Relaxed structures from a DFT study of Al(N(CH3)2)3 adsorbed on Al/Cu-terminated θ-CuAl2(101)

They can include metastable forms and reference structures, such as a clean host or a free molecule. Learned potentials proposed many of the starting structures, and made any amorphous part.

A slab (Al65C6Cu32H18N3), relaxed in rev-vdW-DF2 with the first 40 atoms held:
124
Lattice="14.366 0 0 -5.9777 13.0633 0 0 0 25" pbc="T T F"
Al 4.841 0.175 6
Al 9.481 1.808 6
Al -0.245 3.441 6
Al 4.395 5.074 6
Al 9.035 6.707 6
Al -0.691 8.339 6
Al 3.949 9.972 6
Al 8.589 11.605 6
Cu 0.677 1.055 6.348
Cu 5.317 2.688 6.348
Cu 9.958 4.321 6.348
Cu 0.232 5.954 6.348
Cu 4.872 7.587 6.348
Cu 9.512 9.22 6.348
Cu -0.214 10.852 6.348
Cu 4.426 12.485 6.348
Al 12.49 0.901 6.696
Al 2.764 2.534 6.696
Al 7.404 4.167 6.696
Al -2.322 5.8 6.696
Al 2.318 7.433 6.696
Al 6.958 9.066 6.696
Al -2.768 10.699 6.696
Al 1.872 12.332 6.696
Al 7.045 1.556 7.896
Al 11.685 3.189 7.896
Al 1.959 4.822 7.896
Al 6.599 6.455 7.896
Al -3.127 8.088 7.896
Al 1.513 9.721 7.896
Al 6.153 11.353 7.896
Al -3.573 12.986 7.896
Cu 4.492 1.402 8.244
Cu 9.132 3.035 8.244
Cu -0.594 4.668 8.244
Cu 4.046 6.301 8.244
Cu 8.686 7.934 8.244
Cu -1.04 9.567 8.244
Cu 3.6 11.2 8.244
Cu 8.24 12.833 8.244
Al 10.027 0.652 8.592
Al 0.303 2.279 8.585
Al 4.94 3.9 8.586
Al 9.598 5.554 8.576
Al -0.134 7.174 8.585
Al 4.505 8.81 8.591
Al 9.146 10.45 8.579
Al -0.607 12.073 8.579
Al 7.382 4.169 9.713
Al -2.35 5.764 9.729
Al 1.847 12.259 9.711
Al 12.466 0.857 9.757
Al 2.73 2.478 9.768
Al 2.295 7.381 9.762
Al 6.961 9.025 9.751
Al -2.799 10.644 9.762
Cu -1.48 3.359 10.12
Cu 3.167 4.995 10.136
Cu -1.898 8.261 10.139
Cu 2.739 9.884 10.144
Cu 3.614 0.093 10.15
Cu 8.28 1.773 10.196
Cu 7.866 6.623 10.162
Cu 7.38 11.527 10.154
Al 5.696 1.494 10.514
Al 0.628 4.779 10.498
Al 5.257 6.449 10.46
Al 0.188 9.676 10.502
Al 4.837 11.298 10.508
Al -4.915 12.96 10.513
Al 9.915 7.981 10.573
Al 10.263 3.359 10.665
Al 9.992 0.587 11.573
Al 4.854 3.866 11.572
Al -0.2 7.104 11.642
Al 9.076 10.358 11.633
Al -0.683 11.981 11.647
Al 0.214 2.23 11.662
Al 4.405 8.758 11.674
Cu 7.429 0.265 11.924
Cu 12.055 2.01 12.02
Cu 2.337 3.609 12.038
Cu 6.929 5.279 11.959
Cu -2.694 6.897 12.032
Cu 1.893 8.494 12.038
Cu 6.546 10.136 12.04
Cu -3.207 11.777 12.041
Al 7.353 2.874 12.279
Al 12.265 4.548 12.266
Al 9.512 5.579 12.273
Al 2.311 6.103 12.347
Al 6.883 7.731 12.302
Al -2.74 9.395 12.341
Al 6.502 12.666 12.343
Al 2.723 1.212 12.356
Al 1.854 10.978 12.351
H 9.461 2.203 14.31
N 7.436 2.882 14.258
Al 7.45 4.902 14.278
N 9.285 5.583 14.339
H 8.488 7.572 14.411
H 5.31 3.056 14.468
H 4.796 6.096 14.459
H 5.947 1.393 14.633
H 10.513 3.857 14.623
H 10.254 7.456 14.658
H 8.257 0.988 14.782
C 8.515 2.059 14.852
C 6.143 2.455 14.863
C 9.287 6.969 14.874
H 11.285 5.397 15.042
C 10.333 4.84 15.073
C 5.082 6.004 15.52
N 6.443 5.526 15.642
H 8.665 2.312 15.916
H 6.171 2.589 15.957
H 4.351 5.322 16.007
H 4.953 7.004 15.985
H 9.116 6.967 15.964
H 10.053 4.704 16.134
C 6.861 5.418 17.025
H 7.893 5.035 17.103
H 6.833 6.397 17.546
H 6.211 4.729 17.607

A slab (Al65C6Cu32H18N3), relaxed in rev-vdW-DF2 with the first 40 atoms held:
124
Lattice="14.366 0 0 -5.9777 13.0633 0 0 0 25" pbc="T T F"
Al 4.841 0.175 6
Al 9.481 1.808 6
Al -0.245 3.441 6
Al 4.395 5.074 6
Al 9.035 6.707 6
Al -0.691 8.339 6
Al 3.949 9.972 6
Al 8.589 11.605 6
Cu 0.677 1.055 6.348
Cu 5.317 2.688 6.348
Cu 9.958 4.321 6.348
Cu 0.232 5.954 6.348
Cu 4.872 7.587 6.348
Cu 9.512 9.22 6.348
Cu -0.214 10.852 6.348
Cu 4.426 12.485 6.348
Al 12.49 0.901 6.696
Al 2.764 2.534 6.696
Al 7.404 4.167 6.696
Al -2.322 5.8 6.696
Al 2.318 7.433 6.696
Al 6.958 9.066 6.696
Al -2.768 10.699 6.696
Al 1.872 12.332 6.696
Al 7.045 1.556 7.896
Al 11.685 3.189 7.896
Al 1.959 4.822 7.896
Al 6.599 6.455 7.896
Al -3.127 8.088 7.896
Al 1.513 9.721 7.896
Al 6.153 11.353 7.896
Al -3.573 12.986 7.896
Cu 4.492 1.402 8.244
Cu 9.132 3.035 8.244
Cu -0.594 4.668 8.244
Cu 4.046 6.301 8.244
Cu 8.686 7.934 8.244
Cu -1.04 9.567 8.244
Cu 3.6 11.2 8.244
Cu 8.24 12.833 8.244
Al 10.039 0.656 8.589
Al 0.292 2.261 8.603
Al 4.951 3.905 8.596
Al 9.607 5.55 8.58
Al -0.135 7.172 8.594
Al 4.523 8.794 8.58
Al 9.142 10.448 8.582
Al -0.599 12.085 8.576
Al 2.708 2.498 9.73
Al 7.397 4.135 9.744
Al -2.78 10.641 9.721
Al 12.474 0.844 9.768
Al -2.335 5.733 9.771
Al 2.307 7.378 9.765
Al 6.95 9.013 9.768
Al 1.836 12.299 9.75
Cu 3.197 5.004 10.132
Cu 7.838 6.625 10.134
Cu -1.897 8.247 10.146
Cu 2.764 9.871 10.107
Cu 7.393 11.525 10.146
Cu 3.655 0.143 10.218
Cu 8.283 1.751 10.213
Cu -1.438 3.348 10.156
Al 5.768 1.581 10.439
Al 10.383 3.152 10.516
Al 0.65 4.777 10.515
Al 5.281 6.469 10.488
Al 9.916 8.037 10.516
Al 0.216 9.634 10.513
Al 4.85 11.306 10.501
Al -4.872 12.989 10.546
Al -0.594 11.969 11.547
Al 9.978 0.55 11.624
Al 4.913 3.925 11.621
Al 9.088 10.377 11.633
Al 0.328 2.205 11.69
Al 9.5 5.46 11.688
Al -0.2 7.099 11.655
Al 4.441 8.758 11.674
Cu -3.142 11.723 11.95
Cu 7.38 0.335 12.038
Cu 12.1 1.964 12.043
Cu 2.379 3.613 12.011
Cu 6.987 5.267 11.994
Cu -2.739 6.852 12.036
Cu 1.923 8.508 12.036
Cu 6.561 10.14 12.037
Al 12.06 4.468 12.349
Al -2.771 9.346 12.343
Al 2.044 11.035 12.269
Al 3.639 1.52 12.365
Al 2.337 6.109 12.351
Al 6.975 7.749 12.358
Al 6.538 12.642 12.355
Al 7.443 2.897 12.45
Al 6.339 0.894 14.209
N 4.339 1.231 14.216
H -1.992 12.178 14.297
H 9.095 1.265 14.388
N 7.408 2.586 14.431
H 4.27 3.335 14.603
H 0.475 11.06 14.626
H 9.501 2.988 14.659
C 3.7 0.032 14.834
H 2.599 0.125 14.798
H 6.091 4.227 14.798
C 8.772 2.191 14.889
C 3.965 2.391 15.072
H 2.871 2.432 15.21
C 7.003 3.78 15.21
H 7.793 4.548 15.157
C 0.598 11.452 15.65
N 0.671 12.896 15.655
H -1.962 12.99 15.884
H 8.781 2.01 15.975
H 4.437 2.303 16.067
H 1.515 10.989 16.071
H -0.26 11.071 16.249
H 6.839 3.526 16.271
C 6.811 0.342 17.001
H 6.836 1.442 17.017
H 1.771 13.043 17.473
H 5.979 0.026 17.67

A slab (Al65C6Cu32H18N3), relaxed in rev-vdW-DF2 with the first 40 atoms held:
124
Lattice="14.366 0 0 -5.9777 13.0633 0 0 0 25" pbc="T T F"
Al 4.841 0.175 6
Al 9.481 1.808 6
Al -0.245 3.441 6
Al 4.395 5.074 6
Al 9.035 6.707 6
Al -0.691 8.339 6
Al 3.949 9.972 6
Al 8.589 11.605 6
Cu 0.677 1.055 6.348
Cu 5.317 2.688 6.348
Cu 9.958 4.321 6.348
Cu 0.232 5.954 6.348
Cu 4.872 7.587 6.348
Cu 9.512 9.22 6.348
Cu -0.214 10.852 6.348
Cu 4.426 12.485 6.348
Al 12.49 0.901 6.696
Al 2.764 2.534 6.696
Al 7.404 4.167 6.696
Al -2.322 5.8 6.696
Al 2.318 7.433 6.696
Al 6.958 9.066 6.696
Al -2.768 10.699 6.696
Al 1.872 12.332 6.696
Al 7.045 1.556 7.896
Al 11.685 3.189 7.896
Al 1.959 4.822 7.896
Al 6.599 6.455 7.896
Al -3.127 8.088 7.896
Al 1.513 9.721 7.896
Al 6.153 11.353 7.896
Al -3.573 12.986 7.896
Cu 4.492 1.402 8.244
Cu 9.132 3.035 8.244
Cu -0.594 4.668 8.244
Cu 4.046 6.301 8.244
Cu 8.686 7.934 8.244
Cu -1.04 9.567 8.244
Cu 3.6 11.2 8.244
Cu 8.24 12.833 8.244
Al 10.035 0.641 8.595
Al 0.326 2.286 8.569
Al 4.947 3.907 8.594
Al 9.586 5.542 8.585
Al -0.138 7.185 8.582
Al 4.477 8.808 8.584
Al 9.129 10.449 8.588
Al -0.596 12.069 8.578
Al 12.472 0.9 9.715
Al -2.342 5.767 9.742
Al 6.924 8.99 9.695
Al 1.829 12.287 9.747
Al 2.743 2.491 9.759
Al 7.399 4.104 9.753
Al 2.294 7.388 9.771
Al -2.793 10.645 9.759
Cu 3.621 0.089 10.139
Cu -1.448 3.382 10.122
Cu 3.176 4.997 10.143
Cu 7.822 6.616 10.14
Cu 8.315 1.697 10.2
Cu -1.906 8.26 10.152
Cu 2.735 9.913 10.156
Cu 7.349 11.547 10.165
Al 5.693 1.512 10.477
Al 10.372 3.103 10.521
Al 0.629 4.809 10.507
Al 5.273 6.401 10.497
Al 9.914 8.027 10.504
Al 0.178 9.676 10.501
Al -4.901 12.962 10.507
Al 4.68 11.499 10.686
Al 0.258 2.234 11.61
Al 9.517 5.466 11.624
Al 4.406 8.723 11.606
Al 9.062 10.355 11.593
Al -0.694 11.99 11.643
Al 4.834 3.845 11.66
Al -0.226 7.111 11.672
Cu 6.495 10.075 11.894
Cu 7.355 0.329 12.013
Cu 12.144 2.039 12
Cu 2.331 3.622 12.042
Cu 6.977 5.231 12.022
Cu -2.747 6.873 12.041
Cu 1.881 8.507 12.039
Cu -3.209 11.773 12.031
Al 6.629 12.697 12.245
Al 9.864 0.807 12.28
Al 2.806 1.232 12.329
Al 7.279 2.832 12.272
Al 12.055 4.489 12.323
Al 6.944 7.726 12.333
Al -2.788 9.38 12.348
Al 1.82 11.009 12.33
Al 2.306 6.12 12.362
H 0.284 0.63 14.199
H 9.874 3.258 14.18
N 6.81 12.636 14.21
N 9.982 1.126 14.333
Al 11.933 1.38 14.312
H 8.821 11.928 14.414
H 5.285 11.166 14.473
H -0.399 3.444 14.645
H 8.342 2.457 14.651
C 8.212 12.812 14.673
C 9.441 2.437 14.773
H 6.928 10.601 14.827
H 3.592 12.143 14.785
C 6.244 11.463 14.915
C 9.313 0.083 15.144
H 8.218 0.19 15.061
N 12.565 2.299 15.734
C -0.704 3.245 15.686
H 9.672 2.62 15.837
H 8.236 12.96 15.766
H 6.101 11.683 15.988
H -0.979 4.218 16.142
H 9.591 0.164 16.209
H 0.192 2.873 16.227
H 11.331 1.292 17.127
C 12.148 2.031 17.095
H 11.785 2.947 17.607
H 12.978 1.628 17.715

A slab (Al65C6Cu32H18N3), relaxed in rev-vdW-DF2 with the first 40 atoms held:
124
Lattice="14.366 0 0 -5.9777 13.0633 0 0 0 25" pbc="T T F"
Al 4.841 0.175 6
Al 9.481 1.808 6
Al -0.245 3.441 6
Al 4.395 5.074 6
Al 9.035 6.707 6
Al -0.691 8.339 6
Al 3.949 9.972 6
Al 8.589 11.605 6
Cu 0.677 1.055 6.348
Cu 5.317 2.688 6.348
Cu 9.958 4.321 6.348
Cu 0.232 5.954 6.348
Cu 4.872 7.587 6.348
Cu 9.512 9.22 6.348
Cu -0.214 10.852 6.348
Cu 4.426 12.485 6.348
Al 12.49 0.901 6.696
Al 2.764 2.534 6.696
Al 7.404 4.167 6.696
Al -2.322 5.8 6.696
Al 2.318 7.433 6.696
Al 6.958 9.066 6.696
Al -2.768 10.699 6.696
Al 1.872 12.332 6.696
Al 7.045 1.556 7.896
Al 11.685 3.189 7.896
Al 1.959 4.822 7.896
Al 6.599 6.455 7.896
Al -3.127 8.088 7.896
Al 1.513 9.721 7.896
Al 6.153 11.353 7.896
Al -3.573 12.986 7.896
Cu 4.492 1.402 8.244
Cu 9.132 3.035 8.244
Cu -0.594 4.668 8.244
Cu 4.046 6.301 8.244
Cu 8.686 7.934 8.244
Cu -1.04 9.567 8.244
Cu 3.6 11.2 8.244
Cu 8.24 12.833 8.244
Al 10.038 0.643 8.585
Al 0.311 2.279 8.591
Al 4.952 3.918 8.579
Al 9.565 5.542 8.579
Al -0.145 7.184 8.592
Al 4.497 8.811 8.585
Al 9.134 10.431 8.587
Al -0.574 12.086 8.576
Al 2.767 2.494 9.75
Al -2.347 5.728 9.71
Al -2.79 10.701 9.713
Al 1.845 12.296 9.73
Al 12.467 0.849 9.762
Al 7.373 4.113 9.761
Al 2.295 7.389 9.756
Al 6.924 9.009 9.768
Cu 8.274 1.73 10.138
Cu -1.455 3.353 10.144
Cu 2.714 9.892 10.121
Cu 7.362 11.526 10.138
Cu 3.673 0.092 10.163
Cu 3.186 4.996 10.154
Cu 7.809 6.625 10.151
Cu -1.891 8.304 10.195
Al 10.36 3.146 10.502
Al 0.643 4.766 10.507
Al 5.257 6.429 10.513
Al 9.891 8.028 10.515
Al 4.822 11.31 10.498
Al -4.915 12.979 10.46
Al 5.722 1.452 10.572
Al 0.089 9.893 10.665
Al 9.972 0.573 11.641
Al 4.882 3.828 11.633
Al 9.49 5.451 11.647
Al -0.179 7.119 11.57
Al 9.05 10.397 11.578
Al 0.21 2.226 11.674
Al 4.409 8.762 11.662
Cu -2.743 6.798 11.923
Cu 7.481 0.368 12.031
Cu 12.064 1.963 12.038
Cu 2.351 3.605 12.039
Cu 6.965 5.246 12.041
Cu 1.882 8.543 12.02
Cu 6.531 10.141 12.039
Cu -3.242 11.811 11.96
Al 2.683 1.2 12.298
Al 7.433 2.865 12.341
Al 2.308 6.135 12.342
Al -2.805 9.409 12.277
Al 2.085 11.079 12.268
Al -0.66 12.124 12.275
Al 6.505 12.635 12.347
Al 12.026 4.448 12.351
Al 6.919 7.745 12.357
H -0.652 8.787 14.269
N -2.693 9.418 14.255
Al -2.714 11.436 14.278
N -0.89 12.148 14.341
H 4.251 1.058 14.396
H 9.547 9.54 14.494
H -5.383 12.599 14.453
H 6.019 0.979 14.643
H 10.227 7.894 14.653
H 0.368 10.447 14.654
H -1.818 7.541 14.756
C -1.585 8.617 14.826
C 5.062 0.475 14.864
C -3.966 8.961 14.879
H 1.112 12.008 15.049
C 0.17 11.434 15.088
C -5.098 12.513 15.514
N -3.733 12.046 15.639
H -1.422 8.869 15.889
H 0.743 0.45 15.975
H 4.891 0.479 15.953
H -3.925 9.097 15.973
H 8.542 11.827 16.002
H -0.11 11.31 16.15
C -3.316 11.943 17.023
H -2.282 11.568 17.103
H -3.352 12.924 17.542
H -3.962 11.251 17.605
